Calculated properties

the gas-phase dissociation SiF3(OiPr) → SiF3 + OiPr; r2SCAN-D4//ωB97X-D3(BJ) (remark: not checked against measurements); BDE at 0 K: 5.15 eV
monoclinic HfO2 in P21/c, C on O's site, charge +4, on the O site with 3 Hf at 2.04 to 2.14 Å; r2SCAN; Bader charge of one O atom 1.6 Å from the defect center: -1.30 e; Bader charge of one Hf atom 2.0 Å from the defect center: 2.60 e; net Bader charge of one oxygen atom located 2.3 Å from the center of the defect, for the lower-valued of 2 kinds of site there: -1.36 e; Bader charge on a single O atom at 2.3 Å from the defect centre, the higher of 2 distinct values there: -1.30 e; Bader charge of one Hf atom 2.4 Å from the defect center: 2.61 e; Bader charge of one O atom 2.6 Å from the defect center: -1.27 e